formula  symmetry  experimental value  functional  theoretical energy band gap [eV]
TlBaLaSc2Se2S4  #9  -  HSE  2.25
barium oxide Ba13O12  #87  -  optB86b-vdW  0.00
Al2Ge2S7  Pmn21  -  HSE  3.45
ordered CdTe0.5Se0.5  #115  -  r2SCAN+rVV10  0.92
Be2PH  #14  -  TASK  2.60
copper tantalum oxide CuTa3O8  #14  -  HSEsol  2.40
tristrontium tungstate  #88  -  r2SCAN+U  3.60
Ge6W8Mo3As6Te5Se2S15  #143  -  HSE  0.80
BaLa4O6  C2/m  -  r²SCAN  0.00
beryllium aluminum sulfide BeAl2S4  #227  -  GW (G₀W₀@r2SCAN)  3.82
In3S2  C2/m  -  r²SCAN  0.82
gamma-germanium telluride  #62  GeTe (amorphous): optical gap 0.5 eV (300 K, photon energy where absorption coefficient is 100 cm-1, optical absorption)  HSE  0.53
ordered Mg0.5Zn0.5B12C2  #44  -  HSE  2.32
CrVO2(OH)2  #14  -  HSE  2.32
cesium silver vanadium selenide Cs2AgVSe4  #72  -  HSE  1.68
Sr3BiGaHf4Ge3O20  #5  -  HSE  5.10